Calculated properties

1. ordered Ga₀.₅Al₀.₅P (Cm), neutral missing Al atom (site 3 of 3), 36-atom cell: r²SCAN (remark: doubtful: the moment doesn't fit the electron count, so bands are partly filled on this k-mesh) net spin moment of the cell 1.231 μB, largest spin moment on one atom 0.310 μB
2. Ni₂Pd (I4/mmm): MACE-MPA-0 (machine-learned potential) formation energy 0.03 eV per atom